Simulation summary

compound & space group & system & expt. & theory & calculated band gap [eV] \\
\hline
rhombohedral calcium magnesium sulfide (CaMgS$_2$) & R-3m, #166 & - & - & GW (G₀W₀@PBE) & 4.38 \\
β-lithium nitride & - & +1.5% biaxial strain in the (10-10) plane & unstrained Li3N (P6/mmm): band gap = 2.2 eV (300 K) & DFT (LDA) & 1.11 \\
Ba2TiSnO6 & Fm-3m & - & - & rSCAN & 3.36 \\
HfTaN2 & P-6m2 & at 8 GPa & - & rSCAN & 0.00 \\
tetragonal platinum nickel germanide (PtNiGe) & I-4m2, #119 & -2.25% biaxial strain in the (001) plane, other dimensions held & - & DFT-PBE & 0.00 \\
monoclinic lithium gold chloride (Li$_2$Au$_3$Cl$_6$) & C2/m, #12 & at 1.5 GPa & - & PBEsol+D3(BJ) & 0.00 \\
wurtzite aluminum arsenide & - & -1.5% biaxial strain in the (0001) plane & unstrained AlAs (F-43m): band gap = 2.2 eV (298 K) & PBE0 & 2.99 \\
monoclinic MgZnSi$_2$N$_4$ & Pc, #7 & +2.4% uniaxial strain along [010] & - & DFT-HSE06 & 4.88 \\
LuInGa2O6 & P-3m1 & -3% biaxial strain in the (0001) plane, other dimensions held & - & MS2 & 2.07 \\
monoclinic tin platinum selenide (Sn$_3$PtSe$_8$) & C2/m, #12 & +1% biaxial strain in the (001) plane & - & rev-vdW-DF2 & 0.41 \\
AgSbOTe & P3m1 & on the lattice of AgSbOSe & - & PBE+D3(BJ) & 0.00 \\
monoclinic Si$_9$C & Cm, #8 & - & - & DFT-PBE & 0.00 \\
monoclinic sodium hydrosulfide & P2$_1$/m, #11 & - & - & PBE0@PBE & 5.18 \\
monoclinic tantalum niobium oxide (TaNbO$_5$) & C2/m, #12 & - & - & DFT-PBEsol & 1.80 \\
trigonal ScGe$_2$SbSe$_5$ & P3m1, #156 & +1.5% uniaxial strain along [1-100] & - & GLLB-SC & 1.02 \\
cubic TiAu intermetallic & Pm-3m, #221 & on the lattice of TiPt & - & TPSS & 0.00 \\
tetragonal tin lead sulfide (SnPb$_2$S$_3$) & I4/mmm, #139 & +1.5% uniaxial strain along [001] & - & SCAN & 0.16 \\
orthorhombic tungsten molybdenum sulfide (WMo$_3$S$_8$) & Pmm2, #25 & +1% biaxial strain in the (010) plane & - & mBJ & 0.83 \\
K4ZnP2 & C2221 & - & - & WC & 1.19 \\
hexagonal Na$_6$CTe & P-6m2, #187 & - & - & DFT (LDA) & 0.00 \\
orthorhombic GeSiO$_4$ & Cmmm, #65 & +2% biaxial strain in the (001) plane & - & DFT-PBE & 2.86 \\
K2NiF4-type dicalcium silicate & I4/mmm, #139 & -1% biaxial strain in the (110) plane & - & DFT (LDA) & 4.23 \\
rhombohedral Pb$_4$SSe$_2$Te & R3m, #160 & - & - & LAK & 1.11 \\
trigonal Sc$_2$Ge$_2$S$_5$ & P-3m1, #164 & - & - & GW (G₀W₀@PBEsol) & 1.24 \\